Simulation summary

| formula | symmetry | method | effective magnetic moment of the free f ion at room temperature [Bohr magnetons] |
|---|---|---|---|
| DyLu$_{3}$Hg$_{4}$ | Im$\bar{3}$m, No. 229 | the free ion's multiplets | 10.6 |
| CsSmHgTe$_{3}$ | Cmcm, No. 63 | the free ion's multiplets | 1.6 |
| Li$_{3}$Sm$_{3}$Te$_{2}$O$_{12}$ | Ia$\bar{3}$d, No. 230 | the free ion's multiplets | 1.6 |